DFT results

Task: estimate the rev-vdW-DF2 result for the band of the O-H stretch of OH bonded to Hf (the 2nd highest in wavenumber of 3 such; one mode per cell) at the reacting site after the step O-HfCl(OH)2* + H2O → O-Hf(OH)3* + HCl (earlier: HfCl4 binds at O-H and loses Cl as HCl, then H2O replaces the grafted group's Cl with OH, releasing HCl (twice)) on α-cristobalite SiO2(101) with 4.9 single silanols per nm² (1.6 nm² cell) (remark: not checked against measurements; the product may have lower forms).
Answer: infrared intensity (per cell, field normal to the surface) 0.7 km/mol